First-principles data

formula  space group  case  functional  remark  result
PbB<sub>2</sub>O<sub>3</sub>F<sub>2</sub>  P31m  hole transport  r2SCAN + SOC  -  highest power factor normalised by the relaxation time at room temperature 31 ×10¹⁰ W/(m K² s); highest power factor normalised by the relaxation time at 600 K 48 ×10¹⁰ W/(m K² s); highest power factor normalised by the relaxation time at 900 K 54 ×10¹⁰ W/(m K² s)
Ba6TeSe2S3  C2/m  electrons  r2SCAN + SOC  -  highest power factor normalised by the relaxation time at room temperature 11 ×10¹⁰ W/(m K² s); highest power factor normalised by the relaxation time at 600 K 29 ×10¹⁰ W/(m K² s); highest power factor normalised by the relaxation time at 900 K 49 ×10¹⁰ W/(m K² s)
BaTe<sub>2</sub>O<sub>6</sub>  Cmcm  hole transport  HSE06 + SOC  -  highest power factor normalised by the relaxation time at room temperature 12 ×10¹⁰ W/(m K² s); highest power factor normalised by the relaxation time at 600 K 28 ×10¹⁰ W/(m K² s); highest power factor normalised by the relaxation time at 900 K 38 ×10¹⁰ W/(m K² s)
Cu3VTe3Se  R3m  holes  HSE06 + SOC  -  highest power factor normalised by the relaxation time at room temperature 6.6 ×10¹⁰ W/(m K² s); highest power factor normalised by the relaxation time at 600 K 20 ×10¹⁰ W/(m K² s); highest power factor normalised by the relaxation time at 900 K 33 ×10¹⁰ W/(m K² s)
Sn<sub>4</sub>Sr<sub>4</sub>O<sub>11</sub>  P1  hole transport  HSE06 + SOC  -  highest power factor normalised by the relaxation time at room temperature 6.7 ×10¹⁰ W/(m K² s); highest power factor normalised by the relaxation time at 600 K 13 ×10¹⁰ W/(m K² s); highest power factor normalised by the relaxation time at 900 K 19 ×10¹⁰ W/(m K² s)
Rh2WO6  P42/mnm  electrons  r2SCAN + SOC  The undoped crystal's own electrons and holes change the coefficient by 10 μV/K or more up to 10¹⁹ per cm³ at 300 K, up to 10²⁰ at 600 K and up to 10²⁰ at 900 K, and the second set's often at heavier doping and lower temperature too. Those values hang on the gap, and on giving electrons and holes the same relaxation time. r2SCAN usually makes a gap too narrow. HSE06 gives these bands a gap of 1.21 eV  max. power factor/τ (Seebeck magnitude ≥ 100 μV/K, T = 600 K) 14 ×10¹⁰ W/(m K² s)
Li<sub>2</sub>KAs  Pmmn  conduction electrons  r2SCAN + SOC  -  highest power factor normalised by the relaxation time at room temperature 2.2 ×10¹⁰ W/(m K² s); highest power factor normalised by the relaxation time at 600 K 6.0 ×10¹⁰ W/(m K² s); highest power factor normalised by the relaxation time at 900 K 11 ×10¹⁰ W/(m K² s)
GaLi<sub>5</sub>S<sub>4</sub>  P2<sub>1</sub>/m  hole transport  r2SCAN + SOC  -  highest power factor normalised by the relaxation time at room temperature 6.2 ×10¹⁰ W/(m K² s); highest power factor normalised by the relaxation time at 600 K 16 ×10¹⁰ W/(m K² s); highest power factor normalised by the relaxation time at 900 K 28 ×10¹⁰ W/(m K² s)